Computed values

- V3Se4 (P63/m, no. 176): r2SCAN formation energy -1.00 eV per atom
- Ba2Pd6SnSb (C2/m): r2SCAN formation energy -0.67 eV per atom